First-principles data

Calculations on a Sn substitutional on La in hexagonal lanthanum oxide in P-3m1, #164 (+1 charge state, on the oxygen site with 4 lanthanum neighbors between 2.37 and 2.45 Å) with DFT (r2SCAN) (remark: such values missed their lab check, which had only other elements) yield a La 3d ΔBE (initial state, defective minus perfect crystal, 3-atom average at 2.6 Å from the defect center) of 0.08 eV, an initial-state La 3d BE shift vs. pristine bulk (one atom, 4.2 Å from defect center) of 0.04 eV, a La 3d ΔBE (initial state, defective minus perfect crystal, 2-atom average at 4.3 Å from the defect center) of 0.29 eV and an initial-state La 3d BE shift vs. pristine bulk (one atom, 5.4 Å from defect center) of -0.13 eV.